Computed values

DFT-HSE06 run on tetragonal HfSiO4 in I4_1/amd, #141, Hf-site Cu, lowest-energy configuration for each charge state (remark: not checked against measurements) finished: relaxation volume for q = -2, EF at the VBM = 1.0 Å^3, ΔV_rel (q = -2, EF = EC) = -6.9 Å^3
rev-vdW-DF2 run on reaction Ta((CH3)3CN)(NH2)* → Ta((CH3)3CN)* + NH2* on N-terminated ε-TaN(10-11) (remark: this method puts whole depositions too far uphill) finished: reaction energy E_rxn, non-interacting separate adsorbates = 0.18 eV
DFT-r2SCAN run on B at the Σ3 (112)[1-10] symmetric tilt grain boundary in fcc Ir, interstitial, 1.38 solute atoms per nm² finished: closest B-Ir approach = 2.08 Å, QTAIM (Bader) atomic charge of the B solute = 0.36 e, grain boundary expansion relative to the clean boundary, measured along the boundary normal = 0.05 Å
DFT-r2SCAN run on Cu atom dissolved interstitially in amorphous HfSiO4, net charge +1, mean of per-cell minimum-energy sites (remark: a learned potential made the glass) finished: Bader charge of Cu = 0.74 e, net spin moment = 0 Bohr magnetons
scalar-relativistic LDA run on Be + Ta system (two neutral atoms in free space), lowest potential curve found, separated-atom asymptote set to zero (remark: not checked against measurements; lacks spin-orbit coupling, which matters here) finished: V(r = 2.2 Å) = -1.756 eV
r²SCAN-D4/SMD//B3LYP-D4 run on the aqueous oxidation of the Si-Si bond of Si(SiH3)2F-SiH3 (a cluster model of silicon) by HO2⁻, 3 further explicit waters, etchant at 1 mol/L, multistep oxidation (remark: this method missed its lab check; no saddle was found, so a constrained structure stands in for it) finished: free energy of the Si–O bond-forming transition state TS1 relative to the isolated reactants at 25 °C = 21.6 kJ mol⁻¹
rev-vdW-DF2 run on reaction Cu(P(CH3)3)(acac)(g) + 3 Al(CH3)3(g) → CuAl2(s) + Al(acac)(CH3)2(g) + P(CH3)3(g) + 7/16 CH2CCHCCH(g) + 77/16 CH4(g), acac: acetylacetonate (remark: this method missed its lab check, putting depositions too far uphill) finished: electronic reaction energy ΔEr = -3.42 eV, Gibbs reaction energy at 200 °C, all gases at 1 bar each = -4.60 eV, Gibbs reaction energy at 300 °C, all gases at 1 bar each = -4.84 eV, Gibbs reaction energy at 400 °C, all gases at 1 bar each = -5.07 eV
rev-vdW-DF2 run on CH3C(ads) → CH2C(ads) + H(ads) on the Co(0001) surface (remark: this method missed its lab check) finished: activation energy from the adsorbed reactant = 0.68 eV